Simulation summary

According to HSE06 hybrid DFT, Mn$_{3}$N (No. 182) (remark: not the ground state) has a magnetic moment of 3.0 μB/atom.